First-principles data

Task: estimate the rev-vdW-DF2//r2SCAN+rVV10 result for the ligand transfer F* + AlCl3 → Cl* + AlFCl2, which hands Cl to a top Al atom (originally bonded to 2 O and 2 F) on amorphous Al2O3 with 7.2 F/nm² (1.11 nm² cell) (remark: not checked against measurements; one patch of a glass that a learned potential made; the surface is metastable, as it has a lower form).
Answer: adsorption energy before reaction (negative if bound) -1.70 eV, reaction energy (from the separated reactants to the separated products) 0.00 eV, reaction energy (from the separated reactants to the adsorbed products, before desorption) -1.53 eV and desorption energy of the gaseous product 1.53 eV

Q: What does HSE06-D3(BJ)//r2SCAN+rVV10 give for the etch step (*Ge)SiBr3 + HCl(g) → *GeH + SiBr3Cl(g) (HCl breaking the last Si-Ge back bond) on Ge(111):H (1 H per top Ge) (1.25 nm² cell) (remark: not checked against measurements)?
A: The adsorption energy before reaction (negative if bound) is -0.26 eV, the reaction energy (from the separated reactants to the separated products) is 0.14 eV, the reaction energy (from the separated reactants to the adsorbed products, before desorption) is -0.36 eV and the desorption energy of the gaseous product is 0.50 eV.

Task: estimate the r2SCAN+rVV10 result for the reaction O-H* + AlMe2(OiPr) → O-AlMe(OiPr)* + CH4 (first ligand exchange) on 2×1-reconstructed silicon (100) surface with each dimer capped by one OH and one H, every OH at the same end along the row (1.18 nm² cell) (remark: not checked against measurements).
Answer: adsorption energy before reaction (negative if bound) -1.76 eV, reaction energy (from the separated reactants to the separated products) -2.19 eV, reaction energy (from the separated reactants to the separated products, at the best site found) -2.65 eV, reaction energy (from the separated reactants to the adsorbed products, before desorption) -2.40 eV and desorption energy of the gaseous product 0.21 eV

Task: estimate the rev-vdW-DF2//r2SCAN+rVV10 result for the reaction N-H* + InEt3 → N-InEt2* + C2H6 (first ligand exchange) on β-Si3N4(0001) with 6.0 NH2 and 6.0 NH per nm² (1.50 nm² cell) (remark: not checked against measurements).
Answer: adsorption energy before reaction (negative if bound) -1.06 eV, reaction energy (from the separated reactants to the separated products) -0.91 eV, reaction energy (from the separated reactants to the separated products, at the best site found) -1.20 eV, reaction energy (from the separated reactants to the adsorbed products, before desorption) -1.16 eV and desorption energy of the gaseous product 0.25 eV

Q: What does HSE06-D3(BJ)//r2SCAN+rVV10 with a CCSD(T) cluster correction give for the reaction O-BH2* + NH3 → O-BH(NH2)* + H2 (co-reactant's ligand exchange; following O-H* + BH3 → O-BH2* + H2; the grafted B is bonded to one O of the surface) on OH-terminated α-cristobalite SiO2(101) with 4.9 OH nm⁻² as single silanols (1.63 nm² cell) (remark: not checked against measurements)?
A: The adsorption energy before reaction (negative if bound) is -1.26 eV, the reaction energy (from the separated reactants to the separated products) is -1.24 eV, the reaction energy (from the separated reactants to the adsorbed products, before desorption) is -1.28 eV and the desorption energy of the gaseous product is 0.04 eV.